Computed values

Task: estimate the r²SCAN+U result for MnFe3Cr2(PO4)6 in P1, triclinic.
Answer: elastic constant C45 -3.2 GPa, elastic constant C46 8.4 GPa and elastic constant C56 17.6 GPa

Task: estimate the DFT (r2SCAN) result for LaPdIn2 in Cmcm, orthorhombic.
Answer: elastic constant C44 34.2 GPa, elastic constant C55 57.8 GPa and elastic constant C66 10.4 GPa

Task: estimate the DFT (r2SCAN) result for Ba2AlF7 in C2/c, monoclinic.
Answer: elastic constant C46 -6.3 GPa

Task: estimate the DFT (r2SCAN) result for YNi3Cu2 in P6/mmm, hexagonal.
Answer: elastic constant C11 233 GPa, elastic constant C12 110 GPa, elastic constant C13 99.8 GPa, elastic constant C33 284 GPa and elastic constant C44 65.9 GPa

Q: What does DFT (r2SCAN) give for NbV2B4 in Immm, orthorhombic?
A: The elastic constant C44 is 223 GPa, the elastic constant C55 is 220 GPa and the elastic constant C66 is 281 GPa.

Task: estimate the DFT (r2SCAN) result for InTaSe2 in P-6m2, hexagonal.
Answer: elastic constant C11 127 GPa, elastic constant C12 35.2 GPa, elastic constant C13 7.2 GPa, elastic constant C33 100 GPa and elastic constant C44 7.4 GPa

Q: What does DFT (r2SCAN) give for Ba2RhIn2 in C2/m, monoclinic?
A: The elastic constant C11 is 38.3 GPa, the elastic constant C12 is 24.3 GPa, the elastic constant C13 is 19.6 GPa, the elastic constant C22 is 41.6 GPa, the elastic constant C23 is 32.4 GPa and the elastic constant C33 is 67.4 GPa.

Q: What does DFT (r2SCAN) give for Zr4Co7Si6 in Im-3m, cubic?
A: The elastic constant C11 is 317 GPa, the elastic constant C12 is 125 GPa and the elastic constant C44 is 150 GPa.

Task: estimate the r²SCAN+rVV10 result for Mg4MnTe4S in I-4, tetragonal.
Answer: elastic constant C16 5.9 GPa

Q: What does DFT (r2SCAN) give for PtCu6Au in P4/mmm, tetragonal?
A: The elastic constant C11 is 228 GPa, the elastic constant C12 is 148 GPa, the elastic constant C13 is 152 GPa, the elastic constant C33 is 225 GPa, the elastic constant C44 is 92.9 GPa and the elastic constant C66 is 88.8 GPa.

Q: What does DFT (r2SCAN) give for Na2Li(NH2)3 in P4_2/m, tetragonal?
A: The elastic constant C11 is 62.8 GPa, the elastic constant C12 is 13.7 GPa, the elastic constant C13 is 16.0 GPa, the elastic constant C33 is 42.8 GPa, the elastic constant C44 is 14.5 GPa and the elastic constant C66 is 16.3 GPa.

Task: estimate the r²SCAN+rVV10 result for AuSbS2 in C2/c.
Answer: elastic constant C11 24.0 GPa, elastic constant C12 17.1 GPa, elastic constant C13 17.6 GPa, elastic constant C22 23.5 GPa, elastic constant C23 10.9 GPa and elastic constant C33 32.6 GPa

Q: What does DFT (r2SCAN) give for CdBeSe2 in Cm?
A: The elastic constant C44 is 31.8 GPa, the elastic constant C55 is 31.0 GPa, the elastic constant C66 is 21.0 GPa, the elastic constant C15 is 1.8 GPa, the elastic constant C25 is 6.4 GPa and the elastic constant C35 is -10.2 GPa.

Q: What does DFT (r2SCAN) give for K3Tb(PO4)2 in P21/m?
A: The elastic constant C46 is 0.3 GPa.

Q: What does r²SCAN+rVV10 give for La6Bi2As3Te in C2/m, monoclinic?
A: The elastic constant C44 is 64.3 GPa, the elastic constant C55 is 31.2 GPa, the elastic constant C66 is 27.2 GPa, the elastic constant C15 is 17.0 GPa, the elastic constant C25 is -9.7 GPa and the elastic constant C35 is -8.2 GPa.

Task: estimate the DFT (r2SCAN) result for Mn3CoP2 in Pmc2_1, orthorhombic.
Answer: elastic constant C44 114 GPa, elastic constant C55 95.4 GPa and elastic constant C66 121 GPa

Task: estimate the DFT (r2SCAN) result for CeCo3B2 in P6/mmm.
Answer: elastic constant C11 376 GPa, elastic constant C12 102 GPa, elastic constant C13 142 GPa, elastic constant C33 303 GPa and elastic constant C44 138 GPa

Q: What does DFT (r2SCAN) give for Hf5S8 in R-3m, rhombohedral?
A: The elastic constant C11 is 174 GPa, the elastic constant C12 is 41.8 GPa, the elastic constant C13 is 51.1 GPa, the elastic constant C33 is 118 GPa, the elastic constant C44 is 53.4 GPa and the elastic constant C14 is -16.4 GPa.

Q: What does DFT (r2SCAN) give for RhPt6Ga in Fmmm, orthorhombic?
A: The elastic constant C11 is 402 GPa, the elastic constant C12 is 196 GPa, the elastic constant C13 is 182 GPa, the elastic constant C22 is 321 GPa, the elastic constant C23 is 236 GPa and the elastic constant C33 is 322 GPa.

Task: estimate the DFT (r2SCAN) result for MnRuIrAl in F-43m, cubic.
Answer: elastic constant C11 371 GPa, elastic constant C12 160 GPa and elastic constant C44 162 GPa

Task: estimate the DFT (r2SCAN) result for La5In in Cmmm, orthorhombic.
Answer: elastic constant C44 21.7 GPa, elastic constant C55 29.4 GPa and elastic constant C66 15.2 GPa

Q: What does DFT (r2SCAN) give for ordered Mg0.5Hg0.5S in Pna2_1, orthorhombic?
A: The elastic constant C11 is 83.6 GPa, the elastic constant C12 is 49.1 GPa, the elastic constant C13 is 42.7 GPa, the elastic constant C22 is 81.6 GPa, the elastic constant C23 is 42.3 GPa and the elastic constant C33 is 95.9 GPa.

Q: What does DFT (r2SCAN) give for Al2Ge2O7 in C2/c, monoclinic?
A: The elastic constant C44 is 77.7 GPa, the elastic constant C55 is 70.8 GPa, the elastic constant C66 is 64.7 GPa, the elastic constant C15 is -2.4 GPa, the elastic constant C25 is 7.4 GPa and the elastic constant C35 is -19.7 GPa.

Q: What does DFT (r2SCAN) give for ScCuAg in P4/nmm, tetragonal?
A: The elastic constant C11 is 130 GPa, the elastic constant C12 is 93.6 GPa, the elastic constant C13 is 81.7 GPa, the elastic constant C33 is 165 GPa, the elastic constant C44 is 39.4 GPa and the elastic constant C66 is 86.2 GPa.